DFT results

1. KYMgBr6 (space group P-31c): r2SCAN+rVV10 energy spacing of the two uppermost valence bands 0.00 eV
2. Mg$_{14}$TiZn (space group P-6m2): r²SCAN (remark: metallic, and in good metals electrons carry most of the heat) K/G 1.84, longitudinal speed of sound 5.86 km/s, transverse speed of sound 3.29 km/s, v$_{m}$ 3.66 km/s, Debye temperature 392 K, lower limit of lattice thermal conductivity 0.90 W/m-K
3. Mg$_{6}$Ga$_{5}$Sn (space group Immm), 119Sn Mössbauer resonance: r²SCAN chemical isomer shift of tin relative to SnO$_{2}$ or CaSnO$_{3}$ 2.22 mm/s, quadrupole splitting ΔE$_{Q}$ of Sn 0.61 mm/s, electric field gradient V$_{zz}$ at Sn -7.32 ×10²¹ V/m², asymmetry parameter of the electric field gradient at Sn 0.05
4. LaAu$_{2}$Zn$_{4}$ (space group Cmmm): r²SCAN σ$_{abs}$/V for a small spherical nanoparticle in water at λ = 400–700 nm 17 μm²/μm³, σ$_{abs}$/V for a small spherical nanoparticle in water at λ = 700–1350 nm 4.3 μm²/μm³
5. ScAgAl (space group P-62m): r²SCAN magnitude of the Al quadrupole coupling constant 4.64 MHz, frequency of the uppermost Al NQR line 1.24 MHz
6. ThNi (space group Pnma): r²SCAN total spin magnetic moment with spin-orbit coupling 0.10 μB per formula unit
7. RaPb(BO$_{3}$)$_{2}$ (space group R-3): r²SCAN nearest-neighbour B–O distance 1.38 Å, nearest-neighbour Pb–O distance 2.17 Å, nearest-neighbour Ra–O distance 2.78 Å
8. Cu$_{2}$MnPaO$_{6}$ (space group P1): r2SCAN+U DOS effective mass m$_{d}$* of the conduction band 12 m_e, electron effective density of states (Nc) at room temperature 1e+21 cm^-3, energy of the next same-spin conduction band above the lowest conduction band 0.22 eV, effective mass of holes 3.3 m_e, DOS effective mass m*$_{DOS}$ (holes) 4.4 m_e, 300 K effective density of valence-band states N$_{V}$ 2.3e+20 cm^-3
9. Y$_{2}$NiCu (space group P2$_{1}$/m): r²SCAN L* 79, a* coordinate in CIELAB color space 0.00, b* 3, C* 3
10. NdBO3 (space group Pnma): r²SCAN energy spacing of the two uppermost valence bands 0.00 eV
11. RhPd$_{2}$Pt$_{5}$ (space group Fmmm): r²SCAN Pt–Pt nearest-neighbor distance 2.75 Å, nearest-neighbour Rh–Pd distance 2.76 Å, nearest-neighbour Rh–Pt distance 2.77 Å
12. K2InCl4F (space group P4/mmm): r2SCAN+rVV10 nearest-neighbour In–F distance 2.11 Å, nearest-neighbour In–Cl distance 2.49 Å, nearest-neighbour K–Cl distance 3.29 Å
13. K$_{3}$Na$_{2}$SnAs$_{3}$ (space group Cmce): r2SCAN+rVV10 hole effective mass along the a axis 1.4 m_e, m*$_{h}$,b 1.9 m_e, c-axis hole mass m$_{h}$,c 5.6 m_e
14. Mg$_{3}$MnSe$_{4}$ (space group P2/c): r²SCAN average Bader volume of Mg 6.1 Å^3, average Bader volume of Mn 12.5 Å^3, average Bader volume of Se 33.2 Å^3
15. Rb2NiCl7 (space group C2/c): r2SCAN+U+rVV10 volume per atom 27.6 A^3/atom
16. BaCaFeF7 (space group P2/c): r2SCAN+U highest spin moment in any atom-centred sphere 4.02 μ_B, energy of the lowest competing magnetic order relative to the lowest altermagnetic order -1.2 meV per magnetic atom
17. Ca4CuAgN2 (space group Amm2): r²SCAN σ$_{abs}$/V for a small spherical nanoparticle in water at λ = 400–700 nm 27 μm²/μm³, σ$_{abs}$/V for a small spherical nanoparticle in water at λ = 700–1350 nm 6.7 μm²/μm³
18. Li4CrO4 (space group Cmcm): r2SCAN+U electron effective mass m$_{e}$* along the a direction 2.7 m_e, electron effective mass along [001] 3.4 m_e, conduction-band effective mass along b 6.9 m_e
19. VCo2Ir (space group P4/mmm): r²SCAN absolute value of the spin moment μ$_{S}$ at the V site (SOC included) 0.97 μ_B, absolute value of the spin moment μ$_{S}$ at the Co site (SOC included) 1.39 μ_B, absolute value of the spin moment μ$_{S}$ at the Ir site (SOC included) 0.22 μ_B, total spin magnetic moment with spin-orbit coupling 1.70 μB per formula unit
20. K3CuTe2 (space group R-3c): r²SCAN r2SCAN E$_{g}$ w/o SOC 2.41 eV
21. WRh$_{2}$Pt (space group Amm2): r²SCAN average W Bader charge 1.22 e, average Rh Bader charge -0.29 e, average Pt Bader charge -0.64 e
22. BaEuSn (space group Pnma): HSE06 calculated bandgap energy 0.28 eV
23. Sr$_{2}$MnNbO$_{6}$ (space group I4/mmm): r2SCAN+U volume per atom 12.6 A^3/atom
24. Co$_{2}$Ni$_{9}$Zn (space group P4/mmm): r²SCAN reflectance at 450 nm 66 %, reflectance at 550 nm 67 %, reflectance at 633 nm 68 %, reflectance at 650 nm 68 %